DFT-r2SCAN run on AgAl3 [P2/c], (110) slab, 14.3 Å thin film finished: density of states within about 0.2 eV of the Fermi energy = 0.296 states/eV per atom
DFT-PBE run on CoCu [C2/m], (100) slab, 12.3 Å thin film finished: density of states within about 0.2 eV of the Fermi energy = 0.882 states/eV per atom, spin polarization near the Fermi level = -62.08 %, maximum local spin moment = 1.706 Bohr magnetons
DFT-PBEsol run on fluorite-type cobalt disilicide [Fm-3m], (111) slab, 18.4 Å thin film finished: density of states within about 0.2 eV of the Fermi energy = 0.471 states/eV per atom
vdW-DF-cx run on CrSeTe [P3m1] finished: density of states within about 0.2 eV of the Fermi energy = 0.510 states/eV per atom, Fermi velocity averaged over the Fermi surface = 4.482 10⁵ m/s, spin polarization near the Fermi level = 52.93 %, maximum local spin moment = 2.609 Bohr magnetons
DFT-PBE run on Cu3Au-type ScIr3, (111) slab, 9.0 Å thin film finished: density of states within about 0.2 eV of the Fermi energy = 0.988 states/eV per atom
vdW-DF-C09 run on LiCdO2 [R-3m] finished: density of states within about 0.2 eV of the Fermi energy = 1.109 states/eV per atom, Fermi velocity averaged over the Fermi surface = 1.957 10⁵ m/s
DFT-r2SCAN run on LaRuSi3 [I4mm] finished: density of states within about 0.2 eV of the Fermi energy = 0.356 states/eV per atom
DFT-PBE run on IrNiGe2 [P21/m], (010) slab, 7.2 Å thin film finished: density of states within about 0.2 eV of the Fermi energy = 0.559 states/eV per atom